DFT results

- VPO5 (space group C2/m): WC (remark: doubtful) mean electron mass 4.16 m_e
- InBN2 (space group P3m1), at 6 GPa: GGA-PBE lowest optical phonon at the zone centre (negative if imaginary) 172.9 cm⁻¹
- AlB₃N₄ (space group P6̄m2, #187): PBE+D3(BJ) mean electron mass 0.87 m_e
- Hg₃Pb₂Se₅ (space group I4̄m2, #119): optB86b-vdW theoretical band gap 0.37 eV
- O₄VW (space group Cmmm, #65), keeping the TiVO₄ lattice: GGA-PBE net moment 0.37 μB/atom
- Co₂Ni₅Pt (space group Cmmm, #65): MACE-MPA-0 (machine-learned potential) lowest optical phonon at the zone centre (negative if imaginary) 114.9 cm⁻¹
- Co₂Mn₂N (space group P4/mmm, #123), +1% (110) biaxial strain: GGA-PBEsol density of states within about 0.2 eV of the Fermi level 1.308 states/eV per atom, spin polarisation near the Fermi level 3.76 %, largest spin moment on one atom 1.822 μB, energy relative to the unstrained cell 1.532 meV/atom, mean in-plane stress, positive in tension 3.104 GPa
- AlMo₄S₈ (space group F4̄3m, #216): GGA-PBEsol net moment 0.04 μB/atom